First-principles data

Within r2SCAN, the (001) facet of strontium trisulfide [P4̄2₁m, No. 113] (top layer 2 S, then S, from the bulk band edges) is found to have an electron affinity χ of 4.35 eV. Within r2SCAN, the (001) facet of AsCuGa₂Se₂ [I4̄m2, No. 119] (top layer a half layer of Cu, then Se, from the bulk band edges) is found to have an electron affinity χ of 4.52 eV. The (201) facet of GeIn₂S₄ [C2/m, No. 12] (top layer S, then S and In, from the bulk band edges) was studied in HSE06, where its electron affinity χ equals 4.28 eV. The (001) facet of CuGd₂O₁₄S₂Te₂ [P1̄, No. 2] (top layer Gd, then O, from the bulk band edges) was studied in HSE06, where its electron affinity χ equals 3.64 eV. Within r²SCAN+rVV10, the (101̄) facet of ClErH₂O₂ [P2₁/m, No. 11] (top layer Cl (out of OCl), then Er, O (out of OCl) and H, from the bulk band edges) (remark: 4f levels left out) is found to have an electron affinity χ of 3.64 eV. The (110) facet of bismuth platinate pyrochlore (top layer BiPtO₃, then 2 O, from the bulk band edges) was studied in HSE06, where its electron affinity χ equals 3.55 eV. The (10-10) surface of Dy3CoAlS7 [P63] (ending in half a plane of Co over S, S, S, Dy, Dy, S, AlS, Dy, S, S, S, S, Dy, AlS, S, Dy, Dy, S, S, S and 2 Co, from the bulk band edges) was studied in r2SCAN (remark: 4f levels left out), where its electron affinity χ equals 5.18 eV. The (201̄) facet of B₂MgO₆Sr₂ [C2/m, No. 12] (top layer O (out of BO), then B (out of BO) and Sr, from the bulk band edges) was studied in HSE06, where its electron affinity χ equals 1.32 eV. The (01-1) surface of AgPtF6 [P-1] (ending in F over F and 2 F, from the bulk band edges) was studied in r2SCAN, where its electron affinity χ equals 8.02 eV. The (21̄1̄5) facet of GeInS₃ [P3̄1m, No. 162] (top layer Ge0.5S1.5 (out of GeInS3), then InGe0.5S1.5 (out of GeInS3) and GeInS3, from the bulk band edges) was studied in HSE06, where its electron affinity χ equals 4.65 eV. The (211) facet of ordered Hf₀.₅Zr₀.₅O₂ [I4₁md, No. 109] (top layer O, then Hf, O, O and Hf, from the bulk band edges) was studied in r2SCAN, where its electron affinity χ equals 2.74 eV. The (101̄0) facet of B₆BrCs₃H₁₂Se₄ [P6₃mc, No. 186] (top layer a half layer of H₂Br₂, then 2 H, from the bulk band edges) was studied in HSE06, where its electron affinity χ equals 1.13 eV. The (010) facet of P₁₄Sr₃ [P2₁/c, No. 14] (top layer a half layer of SrP₂, then P, from the bulk band edges) was studied in r2SCAN, where its electron affinity χ equals 2.36 eV. The (001) facet of Ba₂C₃FLaO₉ [P2₁/m, No. 11] (top layer BaF, then 2 O, from the bulk band edges) was studied in r2SCAN, where its electron affinity χ equals -0.03 eV. The (011) facet of silver pyrotungstate [P1̄, No. 2] (top layer Ag, then O, from the bulk band edges) was studied in HSE06, where its electron affinity χ equals 3.72 eV. The (001) facet of As₂BK₃ [C2/c, No. 15] (top layer K, then As, from the bulk band edges) was studied in r²SCAN+rVV10, where its electron affinity χ equals 0.64 eV. Within r2SCAN, the (110) facet of Dy₃InS₆ [Pnnm, No. 58] (top layer In₂S₃ (out of In₂S₄), then S, from the bulk band edges) (remark: 4f levels left out) is found to have an electron affinity χ of 5.17 eV. Within r2SCAN, the (0001) facet of LiSe₂Tb [R3̄m, No. 166] (top layer a half layer of Li, then Se, from the bulk band edges) (remark: 4f levels left out) is found to have an electron affinity χ of 2.73 eV. The (110) facet of F₆Ga₂Mn [C2/c, No. 15] (top layer MnF, then 2 F, from the bulk band edges) was studied in r²SCAN+U, where its electron affinity χ equals 2.02 eV. Within HSE06, the (11-1) surface of BaSb2F8 [C2/m] (ending in F over 2 F, from the bulk band edges) is found to have an electron affinity χ of 1.98 eV. The (101) facet of cesium hydrogen sulfide [I4/m, No. 87] (top layer H, then CsS₂H, from the bulk band edges) was studied in r²SCAN+rVV10, where its electron affinity χ equals 0.94 eV. Within r2SCAN, the (01-11) surface of BaCa2MgSi2O8 [P-3] (ending in half a plane of BaCa2 over O, from the bulk band edges) is found to have an electron affinity χ of -1.59 eV. Within r²SCAN+rVV10, the (001) facet of Ag₂In₂Se₃Te [C2, No. 5] (top layer Ag, then Te, from the bulk band edges) is found to have an electron affinity χ of 4.92 eV. The (101̄) facet of O₄TaV [P2₁/c, No. 14] (top layer 2 O, then TaV, from the bulk band edges) was studied in HSE06, where its electron affinity χ equals 4.86 eV. Within r²SCAN+rVV10, the (130) surface of ZrS3 [Cmcm] (ending in S over S (out of ZrS), Zr (out of ZrS), S and S, from the bulk band edges) is found to have an electron affinity χ of 4.62 eV. Within r2SCAN, the (101) facet of BiHf₂InPd₂ [I4̄2d, No. 122] (top layer HfBi, then Pd and HfIn, from the bulk band edges) is found to have an electron affinity χ of 3.71 eV. The (110) facet of cubic germanium(II) telluride (top layer a half layer of GeTe, then GeTe, from the bulk band edges) was studied in HSE06, where its electron affinity χ equals 4.01 eV. Experimentally, GeTe (R3m) has an electron affinity of 4.2 eV (2e+20 carriers per cm³, from Al-Al2O3-GeTe junction, tunnelling). Within HSE06, the (110) facet of AlMgO₅P [P2₁/c, No. 14] (top layer O, then O, O and P, from the bulk band edges) is found to have an electron affinity χ of 4.12 eV. The (001) facet of lithium dysprosium tetraphosphate [C2/c, No. 15] (top layer a half layer of O, then O, a half layer of O and P, from the bulk band edges) was studied in r2SCAN (remark: 4f levels left out), where its electron affinity χ equals 3.21 eV. Within HSE06, the (101̄) facet of HoK₃O₈P₂ [P2₁/m, No. 11] (top layer 3 O, then K, from the bulk band edges) (remark: 4f levels left out) is found to have an electron affinity χ of -0.58 eV. Within r2SCAN, the (11-20) surface of Ag3BiS3 [R3c] (ending in Ag over AgS2, from the bulk band edges) is found to have an electron affinity χ of 3.96 eV. Within HSE06, the (001) facet of ordered In₀.₇₅Ga₀.₂₅Sb [I4̄2m, No. 121] (top layer a half layer of In, then 2 Sb, from the bulk band edges) is found to have an electron affinity χ of 4.09 eV.